Sc5Ga2Sn2 [Cmce, orthorhombic] / DFT-r2SCAN / maximum ρλ over the transport axes 41.5 ×10⁻¹⁶ Ω m²
Ca4Au3Ge [Pmm2, orthorhombic] / DFT-r2SCAN / Ca 3d contribution to N(EF) in states per eV per Ca atom 0.36 / Au 5d contribution to N(EF) in states per eV per Au atom 0.034 / Ge 4s contribution to N(EF) in states per eV per Ge atom 0.016 / Ge 4p contribution to N(EF) in states per eV per Ge atom 0.73
SrZrN2 [R-3m, rhombohedral] / GW (G₀W₀@r2SCAN) / calculated lowest direct bandgap 1.68 eV / quasiparticle weight at the valence band maximum 0.74 / Z(CBM) 0.79 / calculated SOC-corrected band gap 1.13 eV / calculated minimum vertical band gap in the presence of SOC 1.66 eV
C10H14O4 [C2, monoclinic] / r2SCAN+rVV10 / calculated lowest direct bandgap 6.28 eV
Cr2TiSe4 [C2/m, monoclinic] / DFT-r2SCAN / bulk modulus B 73 GPa
C10H14O5 [P-1, triclinic] / r2SCAN+rVV10 shifted to the HSE06 gap / refractive index at 589 nm at 37° to the c axis 1.56 / n(589 nm) at 26° from the b axis 1.65 / refractive index n at 38° from [100] (λ = 589 nm) 1.82
ordered Rb1.5K0.5LiBi [P3m1, trigonal] / r2SCAN+rVV10 / Bi 6p electron count per atom (filled states) 4.7 / mean energy of the filled bismuth 6p states measured from the valence band edge -0.67 eV
KTl2TiCl6 [P-1, triclinic] / DFT-HSE06 / calculated lowest direct bandgap 2.74 eV / calculated SOC-corrected band gap 2.55 eV
La2YbSi2 [P4/mbm] / DFT-HSE06 / calculated energy band gap 0.0 eV
RbICl4 [I4/mcm, tetragonal] / r2SCAN+rVV10 / ΔE(VB1–VB2) 0.00 eV
Ba2Au6ZnAl [R-3m, rhombohedral] / DFT-r2SCAN (remark: metallic, and in good metals electrons carry most of the heat) / K/μ 3.83 / longitudinal sound velocity 2.96 km s⁻¹ / transverse acoustic velocity 1.30 km s⁻¹ / Debye-averaged speed of sound 1.47 km s⁻¹ / Debye temperature θD 151 K / κL,min 0.37 W/mK
FeIBr [P-1, triclinic] / r2SCAN+U+rVV10 / principal EFG component Vzz at the Br site -18.1 ×10²¹ V/m² / η of the EFG at Br 0.93 / Br quadrupolar coupling constant CQ (absolute value) 135 MHz / highest pure quadrupole resonance frequency of bromine 76.8 MHz
CaBi2O4 [Cm, monoclinic] / r2SCAN shifted to the HSE06 gap+SOC / calculated absorption onset energy minus bandgap 0.42 eV / E_onset (direct absorption, α = 10/μm) 3.03 eV / direct absorption coefficient at 589 nm 0.00 per μm / ideal solar cell efficiency η (thickness L = 0.5 μm, direct absorption) 9.9 %
BaMg5Cu2 [Immm, orthorhombic] / DFT-r2SCAN / bare plasma frequency ωpl 4.97 eV / root-mean-square Fermi velocity 5.60 ×10⁵ m/s / ρ0λ product 12.9 ×10⁻¹⁶ Ω m² / minimum unscreened plasma frequency 4.50 eV / Drude plasma energy (maximum over directions) 5.80 eV / figure of merit ρλ along the optimal transport axis 9.38 ×10⁻¹⁶ Ω m²
Tl2UPuBr8 [P2/m] / r2SCAN+U / calculated energy band gap 0.6 eV
KLiBe2F6 [C2/c] / DFT-r2SCAN / V/N 11 Å³ per atom
Ag4Br2Cl2F [C2/m, monoclinic] / r2SCAN+rVV10 / F 2p electron count per atom (filled states) 5.7 / occupied F 2p band center relative to the Fermi level -3.71 eV
ordered K0.5Na0.5BeF3 [C2/c, monoclinic] / DFT-r2SCAN / heat of formation -3.4 eV/atom
Cs2AmF8 [I4/mmm, tetragonal] / r2SCAN shifted to the HSE06 gap / n⊥c (λ = 589 nm) 1.70 / real part of the refractive index for E ∥ c at 589 nm 1.72
Ag5Au6Bi [Immm, orthorhombic] / DFT-r2SCAN / Ag 4d electron count per atom (filled states) 9.9 / occupied Ag 4d band center relative to the Fermi level -4.63 eV / Au 5d electron count per atom (filled states) 9.8 / occupied Au 5d band center relative to the Fermi level -4.29 eV / Bi 6s electron count per atom (filled states) 1.9 / occupied Bi 6s band center relative to the Fermi level -11.09 eV
Rh(SH)S [R3m, rhombohedral] / r2SCAN+rVV10 shifted to the HSE06 gap / n⊥c (λ = 589 nm) 3.35 / real part of the refractive index for E ∥ c at 589 nm 3.15
Bi2AuF12 [P-1, triclinic] / DFT-HSE06 / calculated energy band gap 2.1 eV
rhombohedral lacunar spinel GaMo4Se8 / DFT-r2SCAN / effective mass of conduction electrons within the a–b plane 10 m_e / electron mass parallel to the c-axis 13 m_e
LaRhP [P213] / DFT-r2SCAN / interband contribution to ε2 at 0.5 eV 41 / interband contribution to ε2 at 0.75 eV 29 / interband contribution to ε2 at 1 eV 20 / interband contribution to ε2 at 1.25 eV 17 / interband contribution to ε2 at 1.5 eV 25 / interband contribution to ε2 at 2 eV 23
TlCaZrF7 [Cmcm, orthorhombic] / DFT-r2SCAN / principal EFG component Vzz at the Tl site -6.58 ×10²¹ V/m² / η of the EFG at Tl 0.64 / principal EFG component Vzz at the Ca site -1.37 ×10²¹ V/m² / η of the EFG at Ca 0.83 / Ca quadrupolar coupling constant CQ (absolute value) 1.35 MHz / highest pure quadrupole resonance frequency of calcium 0.268 MHz
LaPtCuAl5 [Imm2] / DFT-r2SCAN / shortest Cu–Al distance 2.34 angstrom / shortest Pt–Al distance 2.41 angstrom / shortest La–Cu distance 3.19 angstrom
Mn2VAl [P4/mmm, tetragonal] / DFT-r2SCAN / V quadrupolar coupling constant CQ (absolute value) 1.88 MHz / highest pure quadrupole resonance frequency of vanadium 0.402 MHz / principal EFG component Vzz at the Al site -1.08 ×10²¹ V/m² / η of the EFG at Al 0.00 / Al quadrupolar coupling constant CQ (absolute value) 3.84 MHz / highest pure quadrupole resonance frequency of aluminum 1.15 MHz
Ag3SiTe4 [I-42m] / r2SCAN+rVV10 / bare plasma frequency ωpl 2.49 eV / root-mean-square Fermi velocity 3.02 ×10⁵ m/s / ρ0λ product 26.4 ×10⁻¹⁶ Ω m² / minimum unscreened plasma frequency 2.42 eV / Drude plasma energy (maximum over directions) 2.53 eV / figure of merit ρλ along the optimal transport axis 24.2 ×10⁻¹⁶ Ω m²
Sc9HfIn2 [P4/mmm] / DFT-r2SCAN / V/N 23 Å³ per atom
orthorhombic NdNiO3 / r2SCAN+U / shortest Ni–O distance 1.95 angstrom / shortest Nd–O distance 2.37 angstrom
Cs2AgYBr6 [Fm-3m, cubic] / DFT-HSE06 / calculated energy band gap 4.7 eV
Tl2CmP2S7 [C2/m, monoclinic] / r2SCAN+rVV10 shifted to the HSE06 gap / long-wavelength limit of the optical refractive index n∞ 2.42 / high-frequency dielectric constant 5.87 / refractive index n (λ = 589 nm) 2.55 / optical birefringence (λ → ∞) 0.120 / birefringence at 589 nm 0.136 / Abbe value 15